Calculated properties

NbO6Pb2Ti (space group No. 123) by DFT (PBEsol) => a-axis lattice constant 3.985 angstrom, c-axis lattice parameter 7.962 angstrom
Ge3SiSn2 (11-20) (space group No. 156), film thickness: 8.4 Å, termination: H by DFT (PBEsol) => nucleus-to-nucleus film thickness excluding hydrogen atoms 6.463 angstrom, shortest distance between non-H atoms 2.394 angstrom
NbO5Ta (space group No. 25), neutral niobium antisite on the tantalum site, 28-atom supercell, elemental reference states by DFT (PBEsol) (remark: doubtful: it includes the strain energy of another functional's geometry) => formation enthalpy 0.7 eV
GaAlNP (space group R3m), neutral Al vacancy, 28-atom cell by DFT (LDA) => calculated E_LUMO − E_HOMO 0.000 eV